Computed values

* scandium(III) sulfide [R-3c]: diffusion Monte Carlo on cohesion (with LDA's fixed nodes) cohesive energy by diffusion Monte Carlo 5.45 eV per atom; vs experiment: Sc2S3 (Fddd): cohesive energy = 5.71 eV per atom (heats of formation)